formula	symmetry	case	functional	remark	formation energy with Fermi level in mid gap [eV]
CdInPS	R3m, #160	interstitial H atom, in the growth regime where the defect forms most readily	r2SCAN+rVV10 with HSE06 band edges	further charges may be stable	1.19
O9Sr3W2	C2/c, #15	substitutional Cl impurity at the O site, Wyckoff site 8f, x = 0.16, y = 0.01, z = 0.41, optimal growth conditions for forming this defect	r2SCAN with HSE06 band edges	further charges may be stable	1.06
Bi2O6PdZr	C2, #5	missing O atom, 4c position, (x, y, z) = (0.09, 0.2, 0.3), growth chemical potentials minimizing the defect's E_form	r2SCAN with HSE06 band edges	further charges may be stable	1.45
PtSe4Te	C2/m, #12	interstitial H atom, in the growth regime where the defect forms most readily	r2SCAN+rVV10 with HSE06 band edges	further charges may be stable	1.00